{"compound": "Mo3Si", "space_group": "Pm-3n", "system": "V migration by the vacancy mechanism, on Mo's site, paired with a vacancy of Mo", "method": "r²SCAN", "Bader charge of V in the lowest-energy configuration [e]": 0.86, "local magnetic moment on V in the most stable configuration [μ_B]": 0, "ground-state relaxation volume [Å3]": -8.4, "d_min(V-Mo) in the lowest-energy configuration [angstrom]": 2.40, "d_min(V-Si) in the lowest-energy configuration [angstrom]": 2.70}
{"compound": "alpha-As2Te3", "space_group": "C2/m", "system": "Ti on As's site, on the 4i site with 6 Te neighbours at a mean 2.87 Å", "method": "r²SCAN+rVV10 with HSE06 band edges", "remark": "this method missed its lab check on levels", "no-phonon line energy for hole trapping by the defect in charge state 0 [eV]": 0.60}
{"compound": "third transition state in the aqueous oxidation of the Si-H bond of SiF3-H by peracetic acid with HF", "system": "3 further explicit waters, etchant at 1 mol/L, its parts already together, multistep oxidation; at this point: H-O forms, Si-H breaks and O-O breaks", "method": "ωB97M-V/SMD//B3LYP-D4", "Wiberg bond index of the Si–H bond to the leaving group": 0.60, "intrinsic atomic orbital (IAO) charge on the Si center [e]": 1.80, "intrinsic atomic orbital (IAO) charge of the departing hydrogen [e]": -0.22}
{"compound": "Mn on the Ni site at the (111) twin boundary in MnP-type NiSi", "system": "0.88 solute atoms per nm²", "method": "GGA-PBEsol", "magnetic moment of the Mn impurity [μ_B]": 1.88}
{"compound": "surface decomposition of CH3CH(CH3)NH2* to CH3CH(CH3)NH* + H* on the Al termination of Ni2Al3(10-11)", "method": "harmonic transition-state theory on RPBE//rev-vdW-DF2", "log₁₀ of the forward rate constant kf (s⁻¹) at 200 °C": 5.8, "log₁₀ of the forward rate constant kf (s⁻¹) at 300 °C": 7.1, "log₁₀ of the forward rate constant kf (s⁻¹) at 400 °C": 8.0, "log10 of the reverse rate coefficient in s⁻¹ per surface site at 300 °C, for unit coverages of the reacting species": -1.4, "reactive sticking coefficient at 300 °C (log10)": -4.4}
{"compound": "ScAl7N8", "space_group": "Cm", "system": "interstitial Ar, an ordered alloy", "method": "r²SCAN", "remark": "the guest may have taken a host atom's site; this charge state isn't settled", "nearest-neighbour distance dNN of Ar (neighbour: Al), charge +4 [angstrom]": 2.50}
{"compound": "near-interfacial O_i defect in the SiO2-on-4H-SiC(11-20) structure", "system": "3.5 Å into the amorphous SiO2 from interface 1, bonded to 1 O + 1 Si at charge +1, bonded to 2 Si at charge -2", "method": "HSE06", "remark": "one site in one model; one charge is only metastable; not converged with the cell's size; this method missed its lab check; includes rebonding", "mass-weighted distortion ΔQ (+1/0) [amu^½ Å]": 17.5}
{"compound": "Pb-doped InGaZnO4 (R3m, 11.1% of In sites substituted, 1.4×10²¹ cm⁻³)", "system": "crystal with Ga and Zn in separate layers, periodic array of neutral dopants, at the undoped r2SCAN lattice, no spin-orbit coupling", "method": "TASK on r²SCAN geometries", "remark": "not checked against measurements", "theoretical mean energy of the minority-spin Pb s level in the gap (above the valence band edge) [eV]": 2.16, "theoretical bottom of the minority-spin Pb s level in the gap (above the valence band edge) [eV]": 2.06, "theoretical top of the minority-spin Pb s level in the gap (above the valence band edge) [eV]": 2.23, "filling of the minority-spin Pb s level in the gap [%]": 0.0, "share on Pb of the minority-spin Pb s level in the gap [%]": 37}